| Crystal | Symmetry | Case | Method | Remark | Result |
|---|---|---|---|---|---|
| Bi₂V₃ | R3̄m | - | PET-MAD-S 1.6 (machine-learned potential) | - | highest zone-centre vibration of the computed cell 245.0 cm⁻¹ |
| Ti₄CN₃ | C2/m | - | LDA | - | formation energy -1.96 eV per atom |
| ordered SnSi₀.₅Ge₁.₅N₄ | Pm | - | PET-OMAD-S (machine-learned potential) | - | bulk modulus 158 GPa |
| ordered CdGe₀.₅Si₀.₅O₃ | R3 | - | GGA-PBEsol | - | mean electronic relative permittivity 4.419; long-wavelength refractive index (mean over directions) 2.102; birefringence (extraordinary less ordinary index) 0.061 |
| TaTiC₂ | R3̄m | (112̄0) surface, 6.2 Å thin film | GGA-PBEsol | - | mean distance to the nearest neighbour 2.077 Å; distance between the film's outermost nuclei 4.612 Å; shortest distance between two atoms 2.041 Å |
| Pd₂LaSb₂ | P4/nmm | strontium incorporated on the lanthanum sublattice (Sr_La), 1/6 substitution | LDA | - | lattice constant a 4.605 Å; lattice constant c 10.34 Å; mean distance from the doped site to its 18 nearest neighbours 3.541 Å; change in volume per atom 0.273 % |
| orthorhombic magnesium silicon nitride | Pna2₁ | (100) surface, 10.6 Å thin film | GGA-PBEsol | - | mean distance to the nearest neighbour 1.782 Å; distance between the film's outermost nuclei 8.996 Å; shortest distance between two atoms 1.646 Å |
| face-centered cubic gold | - | indium at a substitutional site (In_Au), with 3.7% indium | GGA-PBEsol | doubtful: the k-mesh, or the interpolation on it, may be too coarse | density of states within about 0.4 eV of the Fermi level 0.319 states/eV per atom |